[MACE-MPA-0 (machine-learned potential)] K2PbI4 (space group C2/m, no. 12): lowest zone-center optical phonon frequency (negative if imaginary) = 31.87 cm⁻¹
[r²SCAN] ScPd2Cu (space group P4/mmm, no. 123) (remark: without LO-TO splitting): highest optical phonon frequency at Γ = 229 cm⁻¹